First-principles data

BMoO₃ (No. 167) by r2SCANh => largest atomic magnetic moment 1.77 μ_B, magnetic polarization J 0.00 T, ferromagnetic stabilization energy relative to the lowest competing magnetic order -26 meV per magnetic atom
Nb₃O₈V (No. 115) by r2SCAN => largest atomic magnetic moment 1.62 μ_B, magnetic polarization J 0.02 T, spin polarization ratio at the Fermi energy (absolute value) 30 %, ferromagnetic stabilization energy relative to the lowest competing magnetic order -21 meV per magnetic atom
Tb4YN3 (P63/mmc) by r2SCAN (remark: 4f moments left out) => largest atomic magnetic moment 0.33 μ_B, magnetic polarization J 0.00 T, spin polarization ratio at the Fermi energy (absolute value) 0.00 %, ferromagnetic stabilization energy relative to the lowest competing magnetic order -9 meV per magnetic atom
I₅Nb₃Te₃Ti (No. 8) by r2SCAN+rVV10 => largest atomic magnetic moment 1.07 μ_B, magnetic polarization J 0.00 T, ferromagnetic stabilization energy relative to the lowest competing magnetic order -28 meV per magnetic atom
AsLiSr₂ (No. 160) by r2SCAN+rVV10 => largest atomic magnetic moment 0.06 μ_B, magnetic polarization J 0.00 T, spin polarization ratio at the Fermi energy (absolute value) 0.00 %, ferromagnetic stabilization energy relative to the lowest competing magnetic order -48 meV per magnetic atom
KMoO2 (R-3m) by r2SCAN+U => largest atomic magnetic moment 1.78 μ_B, magnetic polarization J 0.00 T, ferromagnetic stabilization energy relative to the lowest competing magnetic order -61 meV per magnetic atom
NbTi₂ (No. 164) by r2SCAN => largest atomic magnetic moment 0.65 μ_B, magnetic polarization J 0.00 T, spin polarization ratio at the Fermi energy (absolute value) 0.00 %, ferromagnetic stabilization energy relative to the lowest competing magnetic order -5 meV per magnetic atom
Hg₂Ni₃O₈Te (No. 166) by r2SCAN+U => largest atomic magnetic moment 1.68 μ_B, magnetic polarization J 0.00 T, ferromagnetic stabilization energy relative to the lowest competing magnetic order -3 meV per magnetic atom
MgPdSr₄ (No. 216) by r2SCAN (remark: the magnetic order is undecided) => largest atomic magnetic moment 0.08 μ_B, magnetic polarization J 0.03 T, spin polarization ratio at the Fermi energy (absolute value) 24 %
Ba₄FeO₁₂Sb₂Sr (No. 166) by r2SCAN+U => largest atomic magnetic moment 4.04 μ_B, magnetic polarization J 0.24 T, spin polarization ratio at the Fermi energy (absolute value) 98 %, ferromagnetic stabilization energy relative to the lowest competing magnetic order 4.9 meV per magnetic atom
MgVS2 (R-3m) by r2SCAN+rVV10 => largest atomic magnetic moment 2.37 μ_B, magnetic polarization J 0.00 T, ferromagnetic stabilization energy relative to the lowest competing magnetic order -117 meV per magnetic atom
Co3PtBe4 (P4/mmm) by r2SCAN => largest atomic magnetic moment 0.96 μ_B, magnetic polarization J 0.00 T, spin polarization ratio at the Fermi energy (absolute value) 0.00 %, ferromagnetic stabilization energy relative to the lowest competing magnetic order -33 meV per magnetic atom